RPBE ΔSCF on r2SCAN+rVV10 geometries run on Ru(0001)-(2×2) with 0.25 ML of O in hcp sites, O atom (bonded to C and Al, and to Ru of the surface) of intact adsorbed AlMe2(OiPr), surface concentration Γ = 0.99 nm⁻² (remark: its lab check passed, but had no case like this) finished: binding energy Eb of the oxygen 1s level with respect to the Fermi energy after calibration to one experimental line = 530.75 eV
r2SCAN ΔSCF on r2SCAN+rVV10 geometries run on clean monoclinic HfO2(-111) surface, surface O atom (bonded to 2 Hf, and to Zr of the adsorbate; level with the adsorbate-free surface's top heavy atom) beside intact adsorbed ZrCl4, surface concentration Γ = 0.76 nm⁻² (remark: its lab check passed, but had no case like this; partly dissociated, with a bond stretched by over 18%) finished: O 1s core ionization energy (relative to the vacuum level of the surface with no adsorbate, calibrated using one experimental peak) = 535.64 eV, XPS chemical shift of O 1s from the substrate component = 0.15 eV, initial-state contribution to the substrate-referenced oxygen 1s binding-energy shift = 0.18 eV, final-state (screening) contribution to the O 1s binding energy shift from the substrate line = -0.03 eV
r2SCAN ΔSCF on r2SCAN+rVV10 geometries run on OH-covered β-Ga2O3(010) (terminal hydroxyl density 5.8 nm⁻², bridging hydroxyl density 5.8 nm⁻²), surface O atom (bonded to 2 Ga, and to Hf of the adsorbate; 1.7 Å below the adsorbate-free surface's top heavy atom) beside the adsorbed product of the step O-H* + Hf(NMe2)4 → O-Hf(NMe2)3* + HNMe2, surface concentration Γ = 0.73 nm⁻² (remark: its lab check passed, but had no case like this; the product may have lower forms) finished: O 1s core ionization energy (relative to the vacuum level of the surface with no adsorbate, calibrated using one experimental peak) = 535.09 eV, XPS chemical shift of O 1s from the substrate component = -0.65 eV, initial-state contribution to the substrate-referenced oxygen 1s binding-energy shift = -0.55 eV, final-state (screening) contribution to the O 1s binding energy shift from the substrate line = -0.10 eV
r2SCAN ΔSCF run on orthorhombic Hf0.5Zr0.5O2 between W(001) electrodes with 6.0 more O per nm², O atom (bonded to 1 Al at 1.82 Å, 1 W at 2.13 Å and 1 Zr at 2.18 Å; bonded to the added Al; 2.0 Å into the orthorhombic Hf0.5Zr0.5O2 from the electrode's outer plane that the polarization points towards) at Al on Zr's site (3.1 Å into the orthorhombic Hf0.5Zr0.5O2 from the electrode's outer plane that the polarization points towards) in a stack (remark: atoms' shifts narrowly missed their lab check; one small model of the interface; the stack has a lower, rebuilt form; the oxide's binding energies are probably too high) finished: binding energy of the oxygen 1s core level from the Fermi energy, calibrated using one experimental line = 530.06 eV
HSE06 ΔSCF on r2SCAN+rVV10 geometries run on α-cristobalite SiO2(101) with 2.4 OSiMe3 and 2.4 OH per nm², O atom (in O4Ru; bonded to Ru, and to C of the surface) of reacted RuO4 (turned into CH3O4Ru (with CH3 from the slab, on Si)), coverage 0.61 per nm² (remark: its lab check passed, but had no case like this; one of several forms of this termination; other products may be lower; less sure, as electrons probably drifted into a level that the hole pulls down) finished: O 1s core ionization energy (relative to the vacuum level of the surface with no adsorbate, calibrated using one experimental peak) = 537.44 eV, XPS chemical shift of O 1s from the substrate component = 0.21 eV
PBEsol ΔSCF on r2SCAN+rVV10 geometries run on amorphous InGaZnO4 surface with OH at an areal density of 6.9 nm⁻², O atom (in C6H15O3Si; bonded to C and Si) of the adsorbed product of the step O-H* + Si(OEt)4 → O-Si(OEt)3* + EtOH, surface concentration Γ = 0.86 nm⁻² (remark: its lab check passed, but had no case like this; one small patch, and a learned potential made the glass; the surface is metastable, as it has a lower form; the product may have lower forms) finished: O 1s core ionization energy (relative to the vacuum level of the surface with no adsorbate, calibrated using one experimental peak) = 536.86 eV, XPS chemical shift of O 1s from the substrate component = 2.22 eV
HSE06 ΔSCF on r2SCAN+rVV10 geometries run on hydroxylated MgO(111), with 13.1 bridging OH per nm², surface O atom (bonded to H, and to Si of the adsorbate; donating an H bond to O; 0.8 Å above the adsorbate-free surface's top heavy atom) beside intact adsorbed SiCl4, coverage 1.09 per nm² (remark: its lab check passed, but had no case like this; a bond of the surface opens) finished: O 1s core ionization energy (relative to the vacuum level of the surface with no adsorbate, calibrated using one experimental peak) = 535.28 eV, XPS chemical shift of O 1s from the substrate component = 3.20 eV
PBEsol ΔSCF on r2SCAN+rVV10 geometries run on CoSi2(111) without adsorbates, its outer trilayer consisting of one Co plane between two Si planes, O atom (in C4CoO4; bonded to C; O-C 1.15 Å; one of 6 alike) of reacted Co2(CO)8 (split into 2 × C4CoO4 (on Co and Si)), surface concentration Γ = 0.91 nm⁻² (remark: its lab check passed, but had no case like this; other products may be lower) finished: binding energy Eb of the oxygen 1s level with respect to the Fermi energy after calibration to one experimental line = 532.67 eV
PBEsol ΔSCF on r2SCAN+rVV10 geometries run on pristine Ir(111), O atom (in O2; bonded to O, and to Ir of the surface) of reacted O3 (split into O2 (on Ir) and O (on Ir)), surface concentration Γ = 0.98 nm⁻² (remark: other products may be lower) finished: binding energy Eb of the oxygen 1s level with respect to the Fermi energy after calibration to one experimental line = 530.69 eV
RPBE ΔSCF on r2SCAN+rVV10 geometries run on bare Mo(110), O atom (bonded to C, and to Mo of the surface) of intact adsorbed W(CO)6, coverage 0.89 per nm² (remark: its lab check passed, but had no case like this; partly dissociated, with a bond stretched by over 18%) finished: binding energy Eb of the oxygen 1s level with respect to the Fermi energy after calibration to one experimental line = 531.02 eV
PBEsol ΔSCF on r2SCAN+rVV10 geometries run on pristine NiAl(110), O atom (in C5CrO5; bonded to Cr, and to 2 Al and Ni of the surface) of reacted Cr(CO)6 (split into C5CrO5 (on Al and Ni) and CO (on Ni)), surface concentration Γ = 1.08 nm⁻² (remark: its lab check passed, but had no case like this; other products may be lower) finished: binding energy Eb of the oxygen 1s level with respect to the Fermi energy after calibration to one experimental line = 530.26 eV
r2SCAN ΔSCF on r2SCAN+rVV10 geometries run on pristine GaN(10-10), O atom (in C5H7O2; bonded to C, and to Ga of the surface; one of 2 alike) of reacted acetylacetone (enol) (split into C5H7O2 (on Ga) and H (on N)), surface concentration Γ = 1.01 nm⁻² (remark: its lab check passed, but had no case like this; other products may be lower) finished: O 1s core ionization energy (relative to the vacuum level of the surface with no adsorbate, calibrated using one experimental peak) = 536.69 eV
r2SCAN ΔSCF on r2SCAN+rVV10 geometries run on clean monoclinic ZrO2(-111) surface, O atom (bonded to H and C, and to Zr of the surface) of intact adsorbed HCOOH, surface concentration Γ = 0.75 nm⁻² (remark: its lab check passed, but had no case like this; at best metastable, as a reacted form is lower) finished: O 1s core ionization energy (relative to the vacuum level of the surface with no adsorbate, calibrated using one experimental peak) = 538.50 eV, XPS chemical shift of O 1s from the substrate component = 3.36 eV, initial-state contribution to the substrate-referenced oxygen 1s binding-energy shift = 1.78 eV, final-state (screening) contribution to the O 1s binding energy shift from the substrate line = 1.58 eV
HSE06 ΔSCF on r2SCAN+rVV10 geometries run on β-Si3N4(0001) with 6.0 NH2 and 6.0 NH per nm², O atom (bonded to N of the surface; accepting 2 H bonds from N) of adsorbed atomic O, coverage 0.67 per nm² (remark: its lab check passed, but had no case like this; at best metastable, as a reacted form is lower) finished: O 1s core ionization energy (relative to the vacuum level of the surface with no adsorbate, calibrated using one experimental peak) = 534.52 eV
r2SCAN ΔSCF on r2SCAN+rVV10 geometries run on bare α-Al2O3(0001), surface O atom (bonded to 2 Al, and to Hf of the adsorbate; 0.1 Å above the adsorbate-free surface's top heavy atom) beside the adsorbed product of the step HfCl4 → HfCl3* + Cl*, coverage 0.73 per nm² (remark: its lab check passed, but had no case like this; the product may have lower forms) finished: O 1s core ionization energy (relative to the vacuum level of the surface with no adsorbate, calibrated using one experimental peak) = 535.30 eV, XPS chemical shift of O 1s from the substrate component = -0.03 eV, initial-state contribution to the substrate-referenced oxygen 1s binding-energy shift = 0.13 eV, final-state (screening) contribution to the O 1s binding energy shift from the substrate line = -0.16 eV
PBEsol ΔSCF on r2SCAN+rVV10 geometries run on OH- and H-passivated Si(100)-2×1 (one of each per dimer, OH lining one side of the row and H the other), O atom (in a molecule with no bond to the surface; bonded to H and C; accepting an H bond from O, donating an H bond to O) of intact adsorbed iPrOH, surface concentration Γ = 0.85 nm⁻² finished: O 1s core ionization energy (relative to the vacuum level of the surface with no adsorbate, calibrated using one experimental peak) = 537.03 eV
PBEsol ΔSCF on r2SCAN geometries run on monoclinic HfO2(010) between W(110) electrodes, O atom (bonded to 3 Hf at 2.04 to 2.12 Å; 4.3 Å into the monoclinic HfO2(010) from the electrode's outer plane) in a stack (remark: atoms' shifts narrowly missed their lab check; one small model of the interface; the oxide's binding energies are probably too high) finished: binding energy of the oxygen 1s core level from the Fermi energy, calibrated using one experimental line = 530.79 eV
HSE06 ΔSCF on r2SCAN+rVV10 geometries run on hydroxylated wurtzite ZnO(0001), with 5.6 bridging OH per nm², surface O atom (bonded to H and Zn, and to Hf of the adsorbate; donating an H bond to O; 0.5 Å above the adsorbate-free surface's top heavy atom) beside the adsorbed product of the step O-H* + Hf(NMe2)4 → O-Hf(NMe2)3* + HNMe2, coverage 0.92 per nm² (remark: its lab check passed, but had no case like this; the slab has an unscreened polarization field; the slab's own field lowers the top's lines by roughly 0.2 eV against the substrate's; the product may have lower forms) finished: O 1s core ionization energy (relative to the vacuum level of the surface with no adsorbate, calibrated using one experimental peak) = 534.25 eV, XPS chemical shift of O 1s from the substrate component = 1.14 eV
HSE06 ΔSCF on r2SCAN+rVV10 geometries run on (111) facet of In2O3 in the bixbyite structure, hydroxylated to 3.4 bridging OH per nm², surface O atom (bonded to 2 In, and to Si of the adsorbate; level with the adsorbate-free surface's top heavy atom) beside the adsorbed product of the step O-H* + SiMe3(NMe2) → O-SiMe3* + HNMe2, surface concentration Γ = 0.56 nm⁻² (remark: its lab check passed, but had no case like this; the product may have lower forms) finished: O 1s core ionization energy (relative to the vacuum level of the surface with no adsorbate, calibrated using one experimental peak) = 534.50 eV, XPS chemical shift of O 1s from the substrate component = 0.67 eV
r2SCAN ΔSCF on r2SCAN+rVV10 geometries run on pristine Rh(111), O atom (bonded to H and C, and to Rh of the surface; donating an H bond to O) of intact adsorbed hexafluoroacetylacetone (enol), surface concentration Γ = 1.01 nm⁻² (remark: its lab check passed, but had no case like this) finished: binding energy Eb of the oxygen 1s level with respect to the Fermi energy after calibration to one experimental line = 532.31 eV
RPBE ΔSCF on r2SCAN+rVV10 geometries run on bare RuAl(110), O atom (in C8H10O2Ru; bonded to C, and to Ru of the surface; one of 2 alike) of reacted tricarbonyl(2,3-dimethylbutadiene)ruthenium (split into C8H10O2Ru (on Al and Ru) and CO (on Ru)), coverage 1.00 per nm² (remark: its lab check passed, but had no case like this; other products may be lower) finished: binding energy Eb of the oxygen 1s level with respect to the Fermi energy after calibration to one experimental line = 530.74 eV